Simulation summary

bulk diffusion of P in Ir / r2SCAN (remark: this method missed its lab check) / Em of the P–vacancy complex on Ir sites: 1.55 eV
dissociation of SiCl3N(C(CH3)(NCH3))(CH3)* into SiCl2N(C(CH3)(NCH3))(CH3)* and Cl* on Co/Si-terminated CoSi2(110) / r2SCAN+rVV10//rev-vdW-DF2 (remark: not checked against measurements; a lower, chelated state may have been missed) / ΔrE for separately adsorbed species: -1.85 eV
AlN(0001) covered with ¾ F per top-layer Al, recoil ejection of F from the surface, kick along the outward normal to the F atom, which has 2 F-Al bonds to the surface and lies 0.49 Å below the highest atom, 1.00 nm² cell at 0 K / r2SCAN molecular dynamics (remark: not checked against measurements; the fragment may still share charge with the slab where its flight was stopped; from the kinematics of one elastic head-on hit from behind, so not a sputtering threshold) / minimum incident He ion energy to reach the recoil threshold: 13.7 eV / minimum incident Ne ion energy to reach the recoil threshold: 7.87 eV / minimum incident Ar ion energy to reach the recoil threshold: 9.00 eV / minimum incident Kr ion energy to reach the recoil threshold: 13.0 eV / minimum incident Xe ion energy to reach the recoil threshold: 17.8 eV / min. e-beam energy for threshold recoil: 64.0 keV
zinc-blende GaP (space group F-43m), I on P's site / HSE06 (remark: a charge may not be stable) / ZPL for capture of a valence-band hole (initial charge state +1): 1.75 eV / dFC (hole capture, initial charge state +1): 0.40 eV / ⟨ħω⟩ (h⁺ capture, initial q = +1): 21 meV / HR factor S, lower limit (h⁺ capture, charge state +1): 19.0 / classical nonradiative hole-trapping barrier (defect charge +1 before capture): 1.15 eV / emission peak energy for radiative hole capture in charge state +1: 1.35 eV
amorphous In-Ga-O with In:Ga = 3:1, Ga atom (bonded to 4 O; 3.52 Å from the defect) at interstitial H (charge +1; as a hydroxyl; nearest metals In at 2.5 Å, In at 2.7 Å, In at 2.9 Å, In at 3.0 Å and In at 3.1 Å) / r2SCAN (remark: such values missed their lab check; a learned potential made the glass) / NQCC C_Q for Ga-71: -24.1 MHz / asymmetry parameter of the nuclear quadrupole interaction: 0.23
Ag solute at the Σ9(114)[1-10] STGB in fcc Rh, one solute atom per 1.23 nm² / r2SCAN (remark: only its sign was checked against measurements; the host has moments that may be an artifact; the fracture surfaces are metastable) / Δ(2γ_int) per solute atom in the Rice-Wang model, solute at its most stable site on either fracture surface (negative = embrittling): -0.75 eV / change in work of separation per unit area (solute at its most stable site on either fracture surface): -0.10 J/m²
organosilicate glass (SiCOH) with 25% of the bridging O atoms replaced by CH2 (Si32C16O48H32 supercell), reaction Si-C + CH3OH → Si-OCH3 + H-C of one molecule with one Si-C bond, at one 1.85 Å bond picked as typical, with the attacked Si bonded to 2 O and 2 C, and the leaving C to 2 H and 2 Si at angles of 109°, 109° and 110° to the bond, at the transition state / r2SCAN+rVV10 (remark: the glass is a bond-switching model) / net charge on the attacked Si by Bader partitioning: 3.06 e / partial charge (Bader) on the leaving C: -1.32 e / Bader charge of the oxygen from the molecule: -1.27 e / Bader charge of the transferred hydrogen: 0.37 e
WF6 on Si-terminated tetragonal WSi2(112) with 6.4 preadsorbed Cl atoms per nm², 1.24 nm² cell / RPBE//rev-vdW-DF2 (remark: the same calculation in rev-vdW-DF2 missed its lab check on clean surfaces; the surface itself rearranges; the layer has a lower arrangement that the search missed; may include a further rebuilding of the surface; it binds differently on the clean surface) / adsorption energy relative to that on the clean surface (positive = destabilized): 0.50 eV
monoclinic ZrO2 (space group P21/c), Ca on Zr's site next to Si on Zr's site, charge -1, spin 1/2, about C1 symmetry, nucleus: O with 1 Si at 1.69 Å, 1 Zr at 2.16 Å and 1 Ca at 2.61 Å, 2.13 Å from the atom with the most spin / HSE06 (remark: this charge is never the stable one) / a_iso(¹⁷O): -73.0 MHz / electron–nuclear dipolar coupling constant T for ¹⁷O (A∥ = A_iso + 2T): -52.5 MHz / oxygen-17 quadrupole coupling constant (QCC): 5.87 MHz / nuclear quadrupole coupling asymmetry η: 0.22 / local spin population from Voronoi analysis: 0.313 electrons / spin-up minus spin-down s occupation in the atom's PAW sphere: 0.011 electrons
H-terminated Ge(111), reaction GeH4(g) + H* → GeH3* + H2(g) (exchange with a surface group; the molecule's Ge atom gives one of its own H atoms to the leaving group, and takes the surface's) at a surface Ge atom, 1.25 nm² cell / RPBE//r2SCAN+rVV10 (remark: not checked against measurements) / binding energy before reaction (negative if bound): 0.08 eV / ΔE_rxn from the separated reactants to the separated products: -0.20 eV / energy change from separated reactants to products still adsorbed on the surface: -0.19 eV / energy needed to release the adsorbed product into the gas phase: -0.01 eV
(0001) surface of β-Si3N4 bearing 6.0 NH2 and 6.0 NH per square nanometer, band of the scissor of NH2 bonded to Si (one mode per cell) at the reacting site after the step N-H* + HfCl4 → N-HfCl3* + HCl, 1.5 nm² cell / rev-vdW-DF2 (remark: not checked against measurements; the product may have lower forms) / IR band intensity per simulation cell (electric field along the surface normal): 19 km/mol
a-Al3O3N, reaction Al-O + HCl → Al-Cl + H-O of one molecule with one Al-O bond, at one 1.76 Å bond picked as typical, with the attacked Al bonded to 2 O and 2 N, and the leaving O to 3 Al at angles of 93° and 137° to the bond / r2SCAN+rVV10 (remark: barely checked against measurements; a learned potential made the glass; other bonds change too; probably about 0.2 eV too low, to judge by coupled cluster on molecules; the search is unsure in glasses with a metal; the attacked bond doesn't fully break) / ETS (vs. free gas + empty glass): 3.64 eV / barrier to reaction from the molecule's energetically most favourable state beside the bond: 0.09 eV
a-Al2O3 with F coverage of 7.2 nm⁻², surface Al atom (bonded to F and 3 O; 1.6 Å below the adsorbate-free surface's top heavy atom) beside intact adsorbed AlMe2(OiPr), coverage 0.90 per nm² / r2SCAN+rVV10 (remark: one small patch, and a learned potential made the glass; the surface is metastable, as it has a lower form; a bond of the surface opens) / d_Al-F: 1.65 Å / shortest Al–O bond length: 1.76 Å / length of the longest aluminum–oxygen bond: 1.85 Å
amorphous In-Zn-O with In:Zn = 1:2, In atom (bonded to 5 O; 3.19 Å from the defect) at interstitial H (charge -1; as H on metal; nearest metals In at 1.9 Å, Zn at 2.0 Å, In at 2.2 Å, In at 3.2 Å and In at 3.2 Å) / r2SCAN (remark: not checked against measurements; a learned potential made the glass; usually not the lowest form at this charge; without the cell's charged background, about 0.2 eV higher per unit of positive charge; with the core hole its sign may differ) / initial-state ΔBE(In 1s) vs. the In mean in the defect-free film: -0.07 eV / change in the atom's initial-state In 1s binding energy on introducing the defect: 0.00 eV
a-In–Ga–Zn–O with cation ratio In:Ga:Zn = 10:1:1, In atom (bonded to 5 O; 3.87 Å from the defect) at interstitial H (charge -1; as H on metal; nearest metals Ga at 1.6 Å, In at 2.9 Å, In at 3.1 Å, Zn at 3.2 Å and In at 3.3 Å) / r2SCAN (remark: not checked against measurements; a learned potential made the glass; the structure isn't a minimum in HSE06; usually not the lowest form at this charge; without the cell's charged background, about 0.2 eV higher per unit of positive charge; with the core hole its sign may differ) / initial-state ΔBE(In 1s) vs. the In mean in the defect-free film: -0.10 eV / change in the atom's initial-state In 1s binding energy on introducing the defect: -0.10 eV
oxidation of the Cd–Se bond in the CdSe cluster model Cd(OH)(H2O)2-SeH by Br2 in aqueous solution, 3 further explicit waters, etchant at 1 mol/L, multistep oxidation / ωB97M-V/C-PCM//B3LYP-D4 (remark: this method missed its lab check; a structure keeps a stray imaginary mode; includes the metal's uptake of water; the metal may hold too few waters) / Gibbs energy of the first intermediate relative to the separated reactants, with the bond whole and no new group other than water on the metal, 25 °C: -63.3 kJ mol⁻¹
Al(CH3)2Cl* + ZrCl4* → Al(CH3)2Cl2* + ZrCl3* over Al-terminated ZrAl3(110) in the D0_23 structure / harmonic transition-state theory on rev-vdW-DF2 (remark: this method missed its lab check on barriers; the saddle is only one stage's, and another may be higher; DFT didn't follow the whole path) / log10 k_fwd (s⁻¹ per site, unit coverages) at 200 °C: 0.1 / log10 k_fwd (s⁻¹ per site, unit coverages) at 300 °C: 2.5 / log10 k_fwd (s⁻¹ per site, unit coverages) at 400 °C: 4.2 / base-10 logarithm of the per-site reverse rate constant in s⁻¹ at 300 °C and unit coverages: 8.7
hydroxylated m-HfO2(-111) surface bearing 2.3 terminal and 2.3 bridging OH plus 2.3 H2O per nm², reaction O-H* + InMe3 → O-InMe2* + CH4 (first ligand exchange), 1.31 nm² cell / RPBE//r2SCAN+rVV10 (remark: not checked against measurements; other bonds change too) / binding energy before reaction (negative if bound): 0.33 eV
AlCl2I* → AlCl2* + I* step on the (101) face of Al/Cu-terminated θ-CuAl2 / harmonic transition-state theory on optB88-vdW//rev-vdW-DF2 (remark: the same calculation in rev-vdW-DF2 missed its lab check on barriers) / log10 kf(200 °C) in s⁻¹: 11.2 / log10 kf(300 °C) in s⁻¹: 11.4 / log10 kf(400 °C) in s⁻¹: 11.6 / base-10 logarithm of the per-site reverse rate constant in s⁻¹ at 300 °C and unit coverages: 10.2 / base-10 logarithm of the reactive sticking coefficient at 300 °C: 0.0
amorphous In-Ga oxide (In:Ga = 1:5), O atom (bonded to 2 In and 2 Ga; to 3 In and 1 Ga without the defect; 2.51 Å from the defect) at interstitial H (charge -1; as a hydroxyl; nearest metals Ga at 2.4 Å, Ga at 2.7 Å, In at 2.7 Å, Ga at 2.8 Å and In at 3.2 Å) / LAK on r2SCAN geometries (remark: such values missed their lab check; a learned potential made the glass; it may ionize in a larger cell; metals trap two of the electrons, and in HSE06 such forms are almost never as stable as charge +1; the sign means little, as η is near 1) / electric quadrupole coupling constant C_Q of the O-17 nucleus: -1.35 MHz
one In atom on free-standing monolayer 1H-MoS2 with two S vacancies, one in each face and as close as they can be, at 6% biaxial tension, where it lands / r2SCAN+rVV10 / atoms-in-molecules (AIM) charge on In: 0.26 e / Hirshfeld magnetic moment of In: 0.14 μB / total spin magnetic moment: 1 μB / shortest indium–molybdenum distance: 2.70 Å
α-cristobalite SiO2(101) surface with 4.9 single silanol groups per nm², C atom (in C2H7O3Si; bonded to 3 H and Si; one of 2 alike) of the adsorbed product of the step O-SiHMe2* + O3 → O-SiMe2(OOOH)* (earlier: SiH2Me2 binds at O-H and loses H as H2), coverage 0.61 per nm² / r2SCAN+rVV10 (remark: the product may have lower forms) / d_C-H: 1.09 Å / d_C-Si: 1.84 Å / Δz above the uppermost heavy atom of the adsorbate-free surface: 1.4 Å
uncovered (0001) face of cobalt, C atom (bonded to 2 O and C, and to Co of the surface) of intact adsorbed CF3COOH, coverage 1.19 per nm² / RPBE ΔSCF on r2SCAN+rVV10 geometries (remark: its lab check passed, but had no case like this) / C 1s binding energy (referenced to the Fermi level, calibrated to one measured line): 286.43 eV
step in which adsorbed Ti(CH3)Cl3 and adsorbed SiI3 react to give adsorbed Ti(CH3)Cl2 and adsorbed SiClI3 on Si/Ti-terminated Ti5Si3(0001) / harmonic transition-state theory on RPBE//rev-vdW-DF2 (remark: the program warned about an electronic state; an adsorbed state has a lower form, perhaps behind a barrier; a pose with a barely broken bond is lower; only an estimate, as no saddle converged) / base-10 logarithm of the per-site reverse rate constant in s⁻¹ at 300 °C and unit coverages: 5.9